DFT results

Formula & Symmetry & Functional & Share of the lattice thermal conductivity that is tunnelling between modes at 300 K by the Boltzmann equation in r2SCAN [%] & Ratio of the best direction's lattice thermal conductivity to the worst's at 300 K by the Boltzmann equation in r2SCAN & Lattice thermal conductivity in its worst direction at 300 K by the Boltzmann equation in r2SCAN [W/(m K)] & Mean width of the phonons, as a share of their frequency, at 300 K by the Boltzmann equation in r2SCAN [%] & Mean lattice thermal conductivity in r2SCAN with dispersion forces at 300 K [W/(m K)] \\
\hline
In$_{2}$GeTe & I-42d, #122 & Boltzmann equation in r2SCAN+rVV10 & 1.84 & 1.15 & 4.90 & 1.04 & 5.4 \\